Computed values

With HSE06 on r2SCAN geometries, we obtain for an O atom (bonded to 1 In and 2 Ga; to 2 In and 2 Ga without the defect; 3.75 Å from the defect) at an O vacancy holding one H (charge +1; as H on metal; the missing O was bonded to 1 In and 2 Ga; nearest metals Ga at 1.8 Å, In at 2.3 Å, Ga at 3.0 Å, Ga at 3.6 Å and Ga at 3.7 Å) in amorphous indium-gallium oxide (1:5 In:Ga) (remark: such values missed their lab check; a learned potential made the glass; includes a lasting rearrangement of the glass) a nuclear quadrupole coupling constant C_Q of ¹⁷O of 5.00 MHz. Calculations on an O atom (bonded to 2 Ga and 1 Zn; 2.56 Å from the defect) at an O vacancy holding one H (charge +1; as H on metal; the missing O was bonded to 1 In, 2 Ga and 1 Zn; nearest metals Ga at 2.0 Å, Zn at 2.1 Å, In at 2.3 Å, Ga at 2.4 Å and Ga at 3.4 Å) in amorphous phase of In-Ga-Zn-O with 2:3:1 cation stoichiometry with LAK on r2SCAN geometries (remark: such values missed their lab check; a learned potential made the glass; includes a lasting rearrangement of the glass; the sign means little, as η is near 1) yield a nuclear quadrupole coupling constant C_Q of ¹⁷O of -4.01 MHz. With LAK on r2SCAN geometries, we obtain for an O atom (bonded to 3 Ga at 1.84 to 1.98 Å) in amorphous indium-gallium oxide (1:2 In:Ga) (sample 7, generated by quenching, no defect introduced) (remark: such values missed their lab check; a learned potential made the glass) a nuclear quadrupole coupling constant C_Q of ¹⁷O of 4.95 MHz. Calculations on an O atom (bonded to 1 In, 1 Ga and 1 Zn at 1.79 to 2.10 Å) in amorphous phase of In-Ga-Zn-O with 5:1:3 cation stoichiometry (sample 5, generated by quenching, no defect introduced) with LAK on r2SCAN geometries (remark: such values missed their lab check; a learned potential made the glass) yield a nuclear quadrupole coupling constant C_Q of ¹⁷O of 4.11 MHz.